DFT results

MgZnO2 (Pmc21) with Nb on 12.5% of the Mg sites (2.6×10²¹ cm⁻³) (ordered alloy, periodic array of neutral dopants, at the undoped r2SCAN lattice, no spin-orbit coupling) was studied in HSE06 on r2SCAN geometries (remark: not checked against measurements), where its band center of the majority-spin Nb d impurity band in the conduction band relative to E_VBM equals 6.81 eV, its bottom of the majority-spin niobium d band within the conduction band above the valence-band edge equals 6.38 eV, its majority-spin Nb d band top in the conduction band, referenced to the valence band maximum equals 7.95 eV, its electron filling of the spin-majority Nb d-derived level in the conduction band equals 0.0 % and its share on Nb of the majority-spin Nb d level in the conduction band equals 51 %.
the P42/mnm phase of SnO2 containing 1.1×10²¹ niobium atoms per cm³ in place of 4.17% of its tin atoms (regularly spaced neutral dopants, constrained to the pristine r2SCAN cell, no SO coupling) was studied in HSE06 on r2SCAN geometries (remark: not checked against measurements), where its band center of the majority-spin Nb d impurity band in the conduction band relative to E_VBM equals 5.71 eV, its bottom of the majority-spin niobium d band within the conduction band above the valence-band edge equals 5.49 eV, its majority-spin Nb d band top in the conduction band, referenced to the valence band maximum equals 5.86 eV, its electron filling of the spin-majority Nb d-derived level in the conduction band equals 0.0 % and its share on Nb of the majority-spin Nb d level in the conduction band equals 72 %.